the transition state of the gas-phase ligand exchange RhF6 + AlCl3 → RhClF5 + AlCl2F (quartet path, step 2 of 2) was studied in ωB97X-D3(BJ), where its Al–F distance (bond formed in the reaction) equals 1.72 Å and its Mayer bond order of the Al–F bond formed in the reaction equals 0.80.
Within PBE0-D3(BJ), gaseous AlF3(thf) (thf: tetrahydrofuran) is found to have a distance from the central Al to the ligand F atom of 1.654 Å, a distance from the central Al to the ligand O atom of 1.881 Å, an intrinsic atomic orbital charge on the central Al of 1.64 e and a QTAIM atomic charge q(Al) at the central atom of 2.58 e.
Within ωB97X-V, the transition state for gas-phase ligand exchange between RuOF₄ and Al(CH₃)₃ to give RuO(CH₃)F₃ and Al(CH₃)₂F (reaction path with 2S+1 = 1) is found to have a length of the developing aluminum–fluorine bond of 1.98 Å and a Mayer bond order (MBO) of the Al–F bond being formed of 0.31.
gaseous AlF2I⁻ (doublet, anion of: difluoroiodoaluminium) was studied in ωB97X-D3(BJ), where its central atom–ligand distance d(Al–F) equals 1.699 Å, its Al–I distance equals 2.615 Å, its angle F-Al-F equals 110 deg and its θ(F–Al–I) equals 107 deg.
a reaction intermediate of MoOF₄ + AlH₃ → MoH(O)F₃ + AlH₂F (ligand exchange, gas phase) (S = 0, new bonds formed and old bonds not yet broken) was studied in ωB97X-V, where its Al–F distance (bond formed in the reaction) equals 1.74 Å and its Mayer bond order of the Al–F bond formed in the reaction equals 0.74.
the reactant complex of the gas-phase ligand exchange NbF5 + Al(CH3)2Cl → NbClF4 + Al(CH3)2F (singlet) was studied in ωB97X-D3(BJ), where its Al–F distance (bond formed in the reaction) equals 1.78 Å and its Mayer bond order of the Al–F bond formed in the reaction equals 0.63.
Within ωB97X-D3(BJ), the encounter complex for gas-phase conversion of IrF₆ and AlH₃ into IrHF₅ and AlH₂F by ligand exchange (spin-3/2 state) (remark: a structure keeps a stray imaginary mode) is found to have an Al–F distance (bond formed in the reaction) of 1.87 Å and a Mayer bond order of the Al–F bond formed in the reaction of 0.57.
Within ωB97X-D3(BJ), the gas-phase insertion AlF3 + SiF2 → Al(SiF3)F2 is found to have a length of the reacting Al–F bond in the first reactant of 1.64 Å, a Mayer bond order (MBO) of the reactive Al–F bond in the first reactant of 1.15 and an Al partial charge in the first reactant (Hirshfeld scheme) of 0.86 e.
Within ωB97X-D3(BJ), the silyl-transfer reaction AlF₃ + SiH₂Cl₂ → Al(SiHCl₂)F₂ + HF in the gas phase is found to have a length of the reacting Al–F bond in the first reactant of 1.64 Å, a Mayer bond order (MBO) of the reactive Al–F bond in the first reactant of 1.15, an Al partial charge in the first reactant (Hirshfeld scheme) of 0.86 e, a length of the reacting H–Si bond in the second reactant of 1.47 Å and a H-Si Mayer BO (reacting bond, reactant 2) of 0.94.
the encounter complex for gas-phase conversion of MoF₆ and Al(CH₃)₃ into Mo(CH₃)F₅ and Al(CH₃)₂F by ligand exchange (multiplicity = 1) was studied in ωB97X-D3(BJ), where its Al–F distance (bond formed in the reaction) equals 2.25 Å and its Mayer bond order of the Al–F bond formed in the reaction equals 0.11.
Within ωB97X-D3(BJ), the ligand redistribution AlF₃(g) + Zn(C₂H₅)₂(g) → Al(C₂H₅)F₂(g) + Zn(C₂H₅)F(g) is found to have a length of the reacting Al–F bond in the first reactant of 1.64 Å, a Mayer bond order (MBO) of the reactive Al–F bond in the first reactant of 1.15, an Al partial charge in the first reactant (Hirshfeld scheme) of 0.86 e, a length of the reacting Zn–C bond in the second reactant of 1.96 Å, a Zn-C Mayer BO (reacting bond, reactant 2) of 0.97 and a net atomic charge of Zn in the second reactant from Hirshfeld analysis of 0.48 e.
Within ωB97X-D3(BJ), the ligand redistribution PtF₆(g) + AlH(CH₃)₂(g) → PtHF₅(g) + Al(CH₃)₂F(g) is found to have an Al-F bond length in the second product (bond formed by the reaction) of 1.67 Å, a MBO(Al–F) for the new bond in the second product of 1.06 and a partial atomic charge of aluminum in the second product (Hirshfeld method) of 0.65 e.